r²SCAN predicts that hexagonal delafossite CuScO₂ has a ⟨q_Bader⟩(Cu) of 0.58 e, a ⟨q_Bader⟩(Sc) of 2.09 e and a ⟨q_Bader⟩(O) of -1.34 e. r²SCAN gives Ti₃Pd₂Sn₃ (space group P6̄2m, hexagonal) a ⟨q_Bader⟩(Ti) of 1.26 e, a ⟨q_Bader⟩(Pd) of -1.18 e and a ⟨q_Bader⟩(Sn) of -0.47 e. r²SCAN gives Mg2AgGa9 (space group P4/mmm) a ⟨q_Bader⟩(Mg) of 1.58 e, a ⟨q_Bader⟩(Ag) of -0.17 e and a ⟨q_Bader⟩(Ga) of -0.33 e. r2SCAN+rVV10 predicts that C₆H₉IS₃ (space group P1̄, triclinic) has a ⟨q_Bader⟩(C) of -0.25 e, a ⟨q_Bader⟩(H) of 0.09 e, a ⟨q_Bader⟩(S) of 0.46 e and a ⟨q_Bader⟩(I) of -0.70 e.